Simulation summary

harmonic transition-state theory on optB88-vdW//rev-vdW-DF2 gives HCOOH* → HCO* + OH* on PF3/Ru(0001) (PF3 precoverage = 2.9 nm⁻²) (1.02 nm² cell) (remark: the same calculation in rev-vdW-DF2 missed its lab check on clean surfaces' barriers; any barrier to entering the layer is left out) a log10 of the reaction probability per collision from the gas (300 °C, if the layer doesn't block it) of -0.1.